Simulation summary

We ran r²SCAN with a full core hole on an O atom (neighbours Ga at 1.80 Å (which has 4 O), Zn at 1.96 Å (4 O), Zn at 2.00 Å (4 O)) in amorphous In-Ga-Zn-O (In:Ga:Zn = 1:3:2) (undefected host, quenched structure no. 4, broadening width 1 eV, energies corrected to reproduce the experimental peak in ZnO) (remark: not checked against measurements; a learned potential made the glass) and found that its O K-edge absorption cross section at the 1st of 4 peaks is 1.14 Mb, its peak absorption cross section at the oxygen K edge (2nd peak out of 4) is 0.45 Mb, its O K-edge XANES peak cross-section (peak 3 of 4) is 0.52 Mb and its O K-edge NEXAFS peak height (absolute cross section, 4th of 4 peaks) is 0.37 Mb.
When the reaction SiMe(NMe2)3 → SiC7H21N3(H)* (in which the surface's O-H bond parts, with what it took from the surface in brackets; SiMe(NMe2)3 = tris(dimethylamino)(methyl)silane) on amorphous SiO2 with 4.1 OH/nm² (1.45 nm² surface unit cell, gas-phase pressure of 10 Pa) is calculated with transition-state theory on rev-vdW-DF2//r²SCAN+rVV10 (remark: this method missed its lab check on sticking probabilities; one patch of a glass that a learned potential made; the adsorbed and transition states count from slightly different forms of the surface; the reference surface relaxed to a lower form; the slab has a lower form), the activation energy of the reaction from the adsorbed state, from the local Arrhenius slope at 250 °C is 0.22 eV, the log k (base 10, k in s⁻¹) for the surface reaction from the adsorbed state at 250 °C is 12.0 and the log10 of the forward turnover frequency in s⁻¹ at 250 °C, neglecting the reverse reaction is 4.2.